Simulation summary

VNi3 in P63/mmc | HISS | electronic density of states near the Fermi level (within about 0.2 eV) 0.529 states/eV per atom